Simulation summary

Calculations on substitutional fluorine on the oxygen site neighboring substitutional carbon on the silicon site in alpha-quartz SiO2 in P3221, no. 154 (charge 0, spin 1/2, about C1 symmetry, nucleus: O with 2 Si at 1.61 Å, 3.76 Å from the atom with the most spin) with DD-PBE0 on HSE06 geometries yield an isotropic hyperfine parameter a for ¹⁷O of -5.06 MHz, a ¹⁷O anisotropic HFCC A_aniso (A∥ = A_iso + 2A_aniso) of -0.47 MHz, an electric quadrupole interaction constant eQV_zz/h of O-17 of -5.65 MHz and a spin density integrated over the atom's Voronoi cell of 0.003 electrons.